1. Pt$_{5}$Sc (C2/m): r²SCAN average Bader charge of Sc 1.71 e, average Bader charge of Pt -0.34 e
2. LiNaRb$_{2}$Se$_{2}$ (Ibam): r2SCAN+rVV10 average Bader charge of Rb 0.76 e, average Bader charge of Na 0.81 e, average Bader charge of Li 0.88 e, average Bader charge of Se -1.61 e
3. Rb4OIBr (Cmcm, #63): r2SCAN+rVV10 average Bader charge of Rb 0.80 e, average Bader charge of O -1.51 e, average Bader charge of I -0.82 e, average Bader charge of Br -0.86 e
4. Ni$_{4}$Sc$_{2}$YSi$_{4}$ (Immm): r²SCAN average Bader charge of Y 1.66 e, average Bader charge of Sc 1.57 e, average Bader charge of Ni -0.56 e, average Bader charge of Si -0.64 e
5. PtNi$_{4}$Se$_{8}$ (C2/m): r²SCAN average Bader charge of Ni 0.51 e, average Bader charge of Pt 0.07 e, average Bader charge of Se -0.26 e
6. MnRbPO$_{4}$ (P2$_{1}$): r2SCAN+U average Bader charge of Rb 0.89 e, average Bader charge of Mn 1.54 e, average Bader charge of P 3.86 e, average Bader charge of O -1.57 e
7. Zn$_{5}$Au$_{3}$ (Cmmm): r²SCAN average Bader charge of Au -0.74 e, average Bader charge of Zn 0.44 e
8. Ba4Mn2O7 (Cmce): r2SCAN+U average Bader charge of Ba 1.52 e, average Bader charge of Mn 1.68 e, average Bader charge of O -1.35 e
9. AlGa$_{2}$Pt$_{4}$La (R$\bar{3}$m): r²SCAN average Bader charge of La 1.69 e, average Bader charge of Pt -1.33 e, average Bader charge of Ga 0.70 e, average Bader charge of Al 2.22 e
10. CrRb$_{4}$S$_{4}$ (P4$_{2}$/nmc): r2SCAN+rVV10 average Bader charge of Rb 0.81 e, average Bader charge of Cr 1.38 e, average Bader charge of S -1.15 e
11. Ga$_{3}$Zn$_{4}$AgLa$_{2}$ (P$\bar{4}$m2): r²SCAN average Bader charge of La 1.50 e, average Bader charge of Ag -0.57 e, average Bader charge of Zn -0.24 e, average Bader charge of Ga -0.49 e
12. Ir$_{2}$MnW (I4/mmm): r²SCAN average Bader charge of W 1.02 e, average Bader charge of Mn 0.76 e, average Bader charge of Ir -0.89 e
13. Cs$_{2}$GeTe$_{2}$S (C2/m): r2SCAN+rVV10 average Bader charge of Cs 0.79 e, average Bader charge of Ge 0.86 e, average Bader charge of Te -0.75 e, average Bader charge of S -0.94 e
14. Ti2RhIr5 (Pbam): r²SCAN average Bader charge of Ti 1.63 e, average Bader charge of Rh -0.33 e, average Bader charge of Ir -0.59 e
15. Sn$_{3}$Y$_{5}$ (P6$_{3}$/mcm): r²SCAN average Bader charge of Y 1.36 e, average Bader charge of Sn -2.26 e
16. Al$_{7}$Ni$_{4}$La$_{3}$ (C2/m): r²SCAN average Bader charge of La 1.30 e, average Bader charge of Ni -2.02 e, average Bader charge of Al 0.60 e
17. CuMgRhO4 (Imma): r2SCAN+U average Bader charge of Cu 1.22 e, average Bader charge of Mg 1.75 e, average Bader charge of Rh 1.60 e, average Bader charge of O -1.14 e
18. PdAgF$_{3}$ (P2$_{1}$/m): r²SCAN average Bader charge of Ag 0.77 e, average Bader charge of Pd 1.12 e, average Bader charge of F -0.63 e
19. Y3Te2S2 (C2/m): r2SCAN+rVV10 average Bader charge of Y 1.85 e, average Bader charge of Te -1.25 e, average Bader charge of S -1.52 e
20. BaCoIrO6 (P312): r2SCAN+U average Bader charge of Ba 1.71 e, average Bader charge of Co 1.58 e, average Bader charge of Ir 2.32 e, average Bader charge of O -0.94 e
21. AlSc$_{3}$C$_{3}$ (Pmma): r²SCAN average Bader charge of Sc 1.65 e, average Bader charge of Al -0.24 e, average Bader charge of C -1.57 e
22. TiHfCSe (P6$_{3}$mc): r²SCAN average Bader charge of Hf 1.82 e, average Bader charge of Ti 1.60 e, average Bader charge of C -2.17 e, average Bader charge of Se -1.25 e
23. Al$_{4}$Rh$_{5}$V (P4/mmm): r²SCAN average Bader charge of V 1.14 e, average Bader charge of Rh -1.91 e, average Bader charge of Al 2.10 e
24. FrTiTe2 (C2/c): r2SCAN+rVV10 average Bader charge of Fr 0.80 e, average Bader charge of Ti 1.38 e, average Bader charge of Te -1.09 e